According to r²SCAN, BaPb [Cmcm, orthorhombic] has a mean atomic volume of 42 Å³ per atom.